Compound  Symmetry  Functional  CBM effective mass [m_e]
CaFO  C2/m  r²SCAN+rVV10  1.29